{"compound": "the gas-phase reaction TiCpEt3 → TiCpHEt2 + C2H4", "method": "CCSD(T)//PBE0-D3(BJ)", "remark": "not checked against measurements", "reaction enthalpy at 298 K [kJ mol⁻¹]": 115.3}
{"compound": "N_O defect in a-In-Zn-O (In/Zn = 1/2)", "system": "Fermi level at the conduction band minimum, against ½N2 and ½O2", "method": "DD-PBE0", "remark": "a learned potential made the glass; not checked against measurements, and a related check on crystals missed; a single hole may be bound too weakly", "formation energy spread (1σ) over sites at charge 0 [eV]": 0.18}
{"compound": "corundum (Al2O3)", "system": "carbon-nitrogen pair (C_{O}–N_{O}), charge +3, atom: C with 1 N at 1.29 Å, 1 O at 1.47 Å and 2 Al at 2.18 to 2.22 Å, part of the defect", "method": "PBEsol ΔSCF on r2SCAN geometries", "remark": "such values missed their lab check; less sure, as charge may have moved towards the hole", "C 1s XPS chemical shift vs. C on the Al site (q = +1) [eV]": -2.62}
{"compound": "gas-phase dissociative electron attachment e⁻ + WO(NMe2) → WO + NMe2⁻", "method": "B2GP-PLYP-D3(BJ)//ωB97X-D3(BJ)", "remark": "not checked against measurements; a ground state's spin is unsure", "thermochemical threshold at 0 K [eV]": 3.13}